DFT results

We ran r2SCAN+rVV10 on ZrSe2S (#11) and found that its principal EFG component Vzz at the Zr site is 1.70 ×10²¹ V/m², its asymmetry parameter η of the Zr EFG tensor is 0.82, its Zr quadrupolar coupling constant CQ (absolute value) is 7.24 MHz, its frequency of the uppermost Zr NQR line is 1.97 MHz, its principal EFG component Vzz at the S site is -1.72 ×10²¹ V/m² and its asymmetry parameter η of the S EFG tensor is 0.94.
When BaPtBi (#74) is calculated with r2SCAN+rVV10, the principal EFG component Vzz at the Ba site is -8.96 ×10²¹ V/m², the asymmetry parameter η of the Ba EFG tensor is 0.49, the Ba quadrupolar coupling constant CQ (absolute value) is 51.1 MHz, the frequency of the uppermost Ba NQR line is 26.6 MHz, the principal EFG component Vzz at the Bi site is -57.0 ×10²¹ V/m² and the asymmetry parameter η of the Bi EFG tensor is 0.19.
When strontium iron niobate (#123) is calculated with r2SCAN+U, the principal EFG component Vzz at the Sr site is -2.30 ×10²¹ V/m², the asymmetry parameter η of the Sr EFG tensor is 0.66, the Sr quadrupolar coupling constant CQ (absolute value) is 17.0 MHz, the frequency of the uppermost Sr NQR line is 2.72 MHz, the principal EFG component Vzz at the Fe site is -4.34 ×10²¹ V/m² and the asymmetry parameter η of the Fe EFG tensor is 0.00.
We ran r2SCAN meta-GGA on CsGaF4 (#123) and found that its principal EFG component Vzz at the Cs site is 1.82 ×10²¹ V/m², its asymmetry parameter η of the Cs EFG tensor is 0.00, its Cs quadrupolar coupling constant CQ (absolute value) is 0.151 MHz, its frequency of the uppermost Cs NQR line is 0.032 MHz, its principal EFG component Vzz at the Ga site is -9.30 ×10²¹ V/m² and its asymmetry parameter η of the Ga EFG tensor is 0.00.
When RbCuMgSe2 (#67) is calculated with r2SCAN+rVV10, the principal EFG component Vzz at the Se site is 5.74 ×10²¹ V/m² and the asymmetry parameter η of the Se EFG tensor is 0.79.
We ran r2SCAN+rVV10 on CsTl2Br2Cl (#139) and found that its principal EFG component Vzz at the Br site is -2.91 ×10²¹ V/m², its asymmetry parameter η of the Br EFG tensor is 0.00, its Br quadrupolar coupling constant CQ (absolute value) is 21.7 MHz, its frequency of the uppermost Br NQR line is 10.9 MHz, its principal EFG component Vzz at the Cl site is 3.14 ×10²¹ V/m² and its asymmetry parameter η of the Cl EFG tensor is 0.00.
When Zr2WB6 (#191) is calculated with r2SCAN meta-GGA, the principal EFG component Vzz at the Zr site is 3.89 ×10²¹ V/m², the asymmetry parameter η of the Zr EFG tensor is 0.00, the Zr quadrupolar coupling constant CQ (absolute value) is 16.6 MHz, the frequency of the uppermost Zr NQR line is 4.97 MHz, the principal EFG component Vzz at the W site is 5.16 ×10²¹ V/m² and the asymmetry parameter η of the W EFG tensor is 0.00.
We ran r2SCAN meta-GGA on La2Pd2Al (C2/c) and found that its principal EFG component Vzz at the La site is 9.05 ×10²¹ V/m², its asymmetry parameter η of the La EFG tensor is 0.64, its La quadrupolar coupling constant CQ (absolute value) is 45.1 MHz, its frequency of the uppermost La NQR line is 9.24 MHz, its principal EFG component Vzz at the Pd site is 17.0 ×10²¹ V/m² and its asymmetry parameter η of the Pd EFG tensor is 0.11.
We ran r2SCAN+rVV10 on AgMoBrCl6 (#1) and found that its principal EFG component Vzz at the Ag site is -7.44 ×10²¹ V/m², its asymmetry parameter η of the Ag EFG tensor is 0.80, its principal EFG component Vzz at the Mo site is 3.56 ×10²¹ V/m², its asymmetry parameter η of the Mo EFG tensor is 0.88, its Mo quadrupolar coupling constant CQ (absolute value) is 1.89 MHz and its frequency of the uppermost Mo NQR line is 0.511 MHz.
We ran r2SCAN meta-GGA on HfGa (#63) and found that its principal EFG component Vzz at the Hf site is -4.83 ×10²¹ V/m², its asymmetry parameter η of the Hf EFG tensor is 0.99, its Hf quadrupolar coupling constant CQ (absolute value) is 393 MHz, its frequency of the uppermost Hf NQR line is 75.3 MHz, its principal EFG component Vzz at the Ga site is -2.60 ×10²¹ V/m² and its asymmetry parameter η of the Ga EFG tensor is 0.74.
We ran r2SCAN meta-GGA on Mg3Ni2Al (#227) and found that its principal EFG component Vzz at the Mg site is -1.39 ×10²¹ V/m², its asymmetry parameter η of the Mg EFG tensor is 0.58, its Mg quadrupolar coupling constant CQ (absolute value) is 6.68 MHz, its frequency of the uppermost Mg NQR line is 1.90 MHz, its principal EFG component Vzz at the Ni site is -2.53 ×10²¹ V/m² and its asymmetry parameter η of the Ni EFG tensor is 0.00.
When LaBiScO2 (Cmcm) is calculated with r2SCAN meta-GGA, the principal EFG component Vzz at the La site is -2.54 ×10²¹ V/m², the asymmetry parameter η of the La EFG tensor is 0.70, the La quadrupolar coupling constant CQ (absolute value) is 12.6 MHz, the frequency of the uppermost La NQR line is 2.57 MHz, the principal EFG component Vzz at the Bi site is -72.1 ×10²¹ V/m² and the asymmetry parameter η of the Bi EFG tensor is 0.08.
We ran r2SCAN+rVV10 on Ba2PAt (#166) and found that its principal EFG component Vzz at the At site is 6.66 ×10²¹ V/m² and its asymmetry parameter η of the At EFG tensor is 0.00.
When Cu3Au-type LiAu3 is calculated with r2SCAN meta-GGA, the principal EFG component Vzz at the Li site is 0.00 ×10²¹ V/m².
We ran r2SCAN meta-GGA on MgRhGa2 (#14) and found that its principal EFG component Vzz at the Mg site is -1.16 ×10²¹ V/m², its asymmetry parameter η of the Mg EFG tensor is 0.26, its Mg quadrupolar coupling constant CQ (absolute value) is 5.56 MHz, its frequency of the uppermost Mg NQR line is 1.65 MHz, its principal EFG component Vzz at the Rh site is -2.11 ×10²¹ V/m² and its asymmetry parameter η of the Rh EFG tensor is 0.73.
When PdPtZn3 (#63) is calculated with r2SCAN meta-GGA, the principal EFG component Vzz at the Pd site is -1.08 ×10²¹ V/m², the asymmetry parameter η of the Pd EFG tensor is 0.05, the Pd quadrupolar coupling constant CQ (absolute value) is 17.2 MHz and the frequency of the uppermost Pd NQR line is 5.15 MHz.
We ran r2SCAN meta-GGA on Sc4Ni3Si (#25) and found that its principal EFG component Vzz at the Si site is 3.33 ×10²¹ V/m² and its asymmetry parameter η of the Si EFG tensor is 0.14.
When Cs2NaScP2 (Ibam) is calculated with r2SCAN+rVV10, the principal EFG component Vzz at the Cs site is -3.29 ×10²¹ V/m², the asymmetry parameter η of the Cs EFG tensor is 0.05, the Cs quadrupolar coupling constant CQ (absolute value) is 0.273 MHz, the frequency of the uppermost Cs NQR line is 0.058 MHz, the principal EFG component Vzz at the Na site is 1.13 ×10²¹ V/m² and the asymmetry parameter η of the Na EFG tensor is 0.99.
When monoclinic potassium hexabromotellurate (#14) is calculated with r2SCAN+rVV10, the principal EFG component Vzz at the K site is -0.47 ×10²¹ V/m², the asymmetry parameter η of the K EFG tensor is 0.75, the K quadrupolar coupling constant CQ (absolute value) is 0.679 MHz, the frequency of the uppermost K NQR line is 0.370 MHz, the principal EFG component Vzz at the Te site is -1.33 ×10²¹ V/m² and the asymmetry parameter η of the Te EFG tensor is 0.65.
We ran r2SCAN+rVV10 on CaYbBr4 (#65) and found that its principal EFG component Vzz at the Ca site is -0.50 ×10²¹ V/m², its asymmetry parameter η of the Ca EFG tensor is 0.17, its Ca quadrupolar coupling constant CQ (absolute value) is 0.497 MHz, its frequency of the uppermost Ca NQR line is 0.106 MHz, its principal EFG component Vzz at the Yb site is -2.00 ×10²¹ V/m² and its asymmetry parameter η of the Yb EFG tensor is 0.97.
When BaYbCo4O7 (#33) is calculated with r2SCAN+U, the principal EFG component Vzz at the Ba site is 3.00 ×10²¹ V/m², the asymmetry parameter η of the Ba EFG tensor is 0.41, the Ba quadrupolar coupling constant CQ (absolute value) is 17.1 MHz and the frequency of the uppermost Ba NQR line is 8.80 MHz.
When K2BeO2 (#14) is calculated with r2SCAN meta-GGA, the principal EFG component Vzz at the Be site is 1.23 ×10²¹ V/m², the asymmetry parameter η of the Be EFG tensor is 0.52, the Be quadrupolar coupling constant CQ (absolute value) is 1.57 MHz and the frequency of the uppermost Be NQR line is 0.818 MHz.
We ran r2SCAN meta-GGA on La2MgIr3Sn4 (#115) and found that its principal EFG component Vzz at the La site is 7.83 ×10²¹ V/m², its asymmetry parameter η of the La EFG tensor is 0.22, its La quadrupolar coupling constant CQ (absolute value) is 39.0 MHz, its frequency of the uppermost La NQR line is 8.32 MHz, its principal EFG component Vzz at the Mg site is 0.20 ×10²¹ V/m² and its asymmetry parameter η of the Mg EFG tensor is 0.00.
When La2Pd3Al4Sn (#115) is calculated with r2SCAN meta-GGA, the principal EFG component Vzz at the La site is 6.76 ×10²¹ V/m², the asymmetry parameter η of the La EFG tensor is 0.70, the La quadrupolar coupling constant CQ (absolute value) is 33.7 MHz, the frequency of the uppermost La NQR line is 6.84 MHz, the principal EFG component Vzz at the Sn site is -13.3 ×10²¹ V/m² and the asymmetry parameter η of the Sn EFG tensor is 0.00.
We ran r2SCAN meta-GGA on ScAgIn (P-6m2) and found that its principal EFG component Vzz at the In site is 14.7 ×10²¹ V/m², its asymmetry parameter η of the In EFG tensor is 0.00, its In quadrupolar coupling constant CQ (absolute value) is 275 MHz and its frequency of the uppermost In NQR line is 45.8 MHz.
We ran r2SCAN meta-GGA on Hf2Zr4In3C3 (#15) and found that its principal EFG component Vzz at the Hf site is 11.4 ×10²¹ V/m², its asymmetry parameter η of the Hf EFG tensor is 0.02, its Hf quadrupolar coupling constant CQ (absolute value) is 932 MHz and its frequency of the uppermost Hf NQR line is 200 MHz.
We ran r2SCAN+U on Ba4CrNb3O12 (Im-3m) and found that its principal EFG component Vzz at the Ba site is -2.95 ×10²¹ V/m², its asymmetry parameter η of the Ba EFG tensor is 0.00, its Ba quadrupolar coupling constant CQ (absolute value) is 16.8 MHz, its frequency of the uppermost Ba NQR line is 8.42 MHz, its principal EFG component Vzz at the Cr site is 0.00 ×10²¹ V/m² and its principal EFG component Vzz at the Nb site is -0.14 ×10²¹ V/m².
We ran r2SCAN+U on CrHfTaO6 (P42nm) and found that its principal EFG component Vzz at the Cr site is 0.52 ×10²¹ V/m², its asymmetry parameter η of the Cr EFG tensor is 0.76, its Cr quadrupolar coupling constant CQ (absolute value) is 1.89 MHz, its frequency of the uppermost Cr NQR line is 1.03 MHz, its principal EFG component Vzz at the Hf site is 16.0 ×10²¹ V/m² and its asymmetry parameter η of the Hf EFG tensor is 0.44.
When BaGeRuO5 (#15) is calculated with r2SCAN meta-GGA, the principal EFG component Vzz at the Ba site is 14.0 ×10²¹ V/m², the asymmetry parameter η of the Ba EFG tensor is 0.63, the Ba quadrupolar coupling constant CQ (absolute value) is 79.9 MHz, the frequency of the uppermost Ba NQR line is 42.5 MHz, the principal EFG component Vzz at the Ge site is 1.37 ×10²¹ V/m² and the asymmetry parameter η of the Ge EFG tensor is 0.06.
When SrLaAl4 (#216) is calculated with r2SCAN meta-GGA, the principal EFG component Vzz at the Sr site is 0.00 ×10²¹ V/m², the principal EFG component Vzz at the La site is 0.00 ×10²¹ V/m², the principal EFG component Vzz at the Al site is 1.20 ×10²¹ V/m², the asymmetry parameter η of the Al EFG tensor is 0.00, the Al quadrupolar coupling constant CQ (absolute value) is 4.25 MHz and the frequency of the uppermost Al NQR line is 1.28 MHz.
We ran r2SCAN meta-GGA on Na3YSc2S6 (#12) and found that its principal EFG component Vzz at the Y site is 2.04 ×10²¹ V/m², its asymmetry parameter η of the Y EFG tensor is 0.10, its principal EFG component Vzz at the Sc site is 0.21 ×10²¹ V/m², its asymmetry parameter η of the Sc EFG tensor is 0.30, its Sc quadrupolar coupling constant CQ (absolute value) is 1.13 MHz and its frequency of the uppermost Sc NQR line is 0.240 MHz.
When BaSrTaN3 (#15) is calculated with r2SCAN meta-GGA, the principal EFG component Vzz at the Ba site is -8.97 ×10²¹ V/m², the asymmetry parameter η of the Ba EFG tensor is 0.39, the Ba quadrupolar coupling constant CQ (absolute value) is 51.2 MHz, the frequency of the uppermost Ba NQR line is 26.2 MHz, the principal EFG component Vzz at the Sr site is 7.49 ×10²¹ V/m² and the asymmetry parameter η of the Sr EFG tensor is 0.67.